HSE06 on r²SCAN geometries predicts that an In atom (bonded to 4 O; to 5 O without the defect; 3.16 Å from the defect) at an O vacancy (charge +2; the missing O was bonded to 3 In and 1 Zn; nearest metals In at 2.4 Å, In at 2.6 Å, Zn at 2.8 Å, In at 3.2 Å and Zn at 3.3 Å) in a-InGaZnO$_{4}$ (low density, 5.24 g/cc) (remark: such values missed their lab check, which had only other elements; a learned potential made the glass; includes a lasting rearrangement of the glass) has a ¹¹⁵In NQCC (C_Q) of 220 MHz.